- GaN2Sc in R-3m, rhombohedral, on the lattice of ScInN2: GGA-PBE calculated band gap 0.73 eV
- Hg5STe4 in R3m: GGA-PBEsol calculated band gap 0.00 eV
- NaPZn in P6_3mc, hexagonal, on the lattice of NaSnP: PBE+D3(BJ) calculated band gap 0.00 eV
- h-BN in P6_3/mmc, hexagonal, -1.5% uniaxial strain along [1-100]: GGA-PBEsol calculated band gap 3.48 eV; vs observed: unstrained BN (hexagonal, P63/mmc): band gap = 5.9 eV